{"compound": "F-covered monoclinic HfO2(-111), 18.3 F atoms/nm²", "system": "reaction Hf(Me2amd)3* + F* → Hf vacancy + HfF(Me2amd)3(g) (Me2amd = N,N'-dimethylacetamidinate) at a top Hf atom (originally bonded to already come out onto the surface, 6.3 Å from its site, and has 6 F), rebuilt surface geometry, in-plane cell area 1.31 nm²", "method": "RPBE//r²SCAN+rVV10", "remark": "not checked against measurements; the surface has many rebuilt forms, and lower ones may exist; the surface is metastable, as it has a lower form", "desorption energy (E_des) of the etch product [eV]": -0.16}
{"compound": "clean cobalt (0001) surface", "system": "tetrakis(dimethylamido)hafnium adsorbed on a full inhibitor layer of bis(dimethylamino)dimethylsilane (bound by SiMe2(NMe2)2 → SiC6H17N2* + ½ H2; 0.7 per nm²), 1.47 nm² supercell", "method": "rev-vdW-DF2//r²SCAN+rVV10", "remark": "not checked against measurements; the inhibitors move aside, over an unknown barrier", "energy of molecular adsorption, with negative values meaning bound [eV]": -1.61}
{"compound": "SiH2Cl2 adsorbed on bare β-Si3N4(0001)", "system": "coverage 0.67 per nm², reacted: split into SiH2Cl (on N and Si) and Cl (on Si), 1 Si-Cl bond opened", "method": "HSE06-D3//r²SCAN+rVV10", "remark": "not checked against measurements; the surface is metastable, as it has a lower form; other products may be lower", "reaction energy for chemisorption from the gas, with reaction at the surface (negative = exothermic) [eV]": -4.28}
{"compound": "Hf0.5Zr0.5O2 (polar orthorhombic Pca2₁) doped with Mg on 3.12% of the cation sublattice and charge-balanced by vacancies on 1.56% of O sites", "system": "fully relaxed Zr16Hf15MgO63 supercell, one special quasi-random structure", "method": "DFT-HSE06", "remark": "not checked against measurements", "a-axis length [Å]": 5.248, "lattice constant b [Å]": 5.045, "cell length c [Å]": 5.082}
{"compound": "Si–Si bond cleavage in the SiGe cluster model Si(GeH3)2(OH)-SiH3 by F⁻ in aqueous solution", "system": "1 M etchant, 3 more waters treated explicitly, associative channel", "method": "r²SCAN-D4/SMD//B3LYP-D4", "remark": "this method missed its lab check; in ωB97M-V/SMD it lies below a neighboring minimum, so is no barrier from that side", "ΔG‡ for H transfer via TS3 measured from the separated reactants at 25 °C [kJ mol⁻¹]": 43.1}
{"compound": "α-Al2O3", "space_group": "R-3c", "system": "Cr on Al's site, net spin 3 μB at charge 0 and 4 μB at charge -1", "method": "DD-r²SCAN", "(0/-) acceptor level above the valence band [eV]": 6.85, "(0/-) acceptor level below the conduction band [eV]": 3.30}
{"compound": "clean NiSi(010) slab (Miller indices referred to the Pnma cell with b shortest)", "system": "N atom (in C6H18N3Si; bonded to 2 C and Si, and to Si of the surface) of reacted SiH(NMe2)3 (split into C6H18N3Si (on Si) and H (on Ni)), θ = 0.89 nm⁻²", "method": "r²SCAN ΔSCF on r²SCAN+rVV10 geometries", "remark": "not checked against measurements; the thin slab distorts; the surface is metastable, as it has a lower form; other products may be lower", "N 1s binding energy shift with respect to N bound to 2 C and one Si in gaseous tris(dimethylamino)silane after addition of the adsorbate-free substrate's work function [eV]": 1.16, "initial-state part of the N 1s shift (relative to N bonded to 2 C and Si in gaseous SiH(NMe2)3, after adding the adsorbate-free surface's work function) [eV]": 3.69, "final-state (screening) part of the N 1s shift (relative to N bonded to 2 C and Si in gaseous SiH(NMe2)3, after adding the adsorbate-free surface's work function) [eV]": -2.53}
{"compound": "Ti-doped rocksalt ZnO with Ti on 2.08% of cation sites and charge-compensating cation vacancies on 2.08%", "system": "fully relaxed Zn46TiO48 supercell, one special quasi-random structure", "method": "DFT-PBEsol", "remark": "the same calculation in r2SCAN+rVV10 missed its lab check", "energy relative to the wurtzite phase [meV per formula unit]": 186.1}